Calculated properties

Within rev-vdW-DF2, Rb substituting for Ba (5-fold site) in Ba5Al6 [P-6m2] (1 in 15) (remark: doubtful: it includes the strain energy of another functional's geometry) is found to have a substitution energy of 1.12 eV.

Within OFR2, copper-site gallium (site 2 of 3) in eta2-AlCu (6.67% Ga-doped) is found to have a density of states within about 0.4 eV of the Fermi level of 0.226 states/eV per atom.

Within r²SCAN+rVV10, orthorhombic Pb4 Se2 Sn1 Te3 [Imm2, no. 44] (remark: doubtful: it includes the strain energy of another functional's geometry) is found to have a formation energy of -0.50 eV/atom.

The (001) surface of MnPt2Cu6 [C2/m] (11.1 Å film) was studied in r2SCAN (remark: not the ground state), where its magnetic moment equals 0.49 μB/atom.

Within r2SCAN, a neutral boron-on-carbon antisite (site 2 of 2) in tetragonal B1 C2 La1 Y1 [I4mm, no. 107] (25-atom supercell, elemental reference states) is found to have a formation energy of 0.49 eV.

The (001) surface of SnZnO2 [P-1] (22.2 Å film) was studied in HISS, where its ionization potential equals 6.01 eV.

xenotime-type DyAsO4(110) (slab thickness = 5.0 Å) was studied in SOGGA, where its ionization potential equals 5.97 eV.

Within PBEsol, monoclinic Mo1 W5(100) [C2/m, no. 12] (slab thickness = 9.5 Å) (remark: doubtful: this method may have relaxed the cell to another structure than the given one) is found to have a work function of 4.30 eV.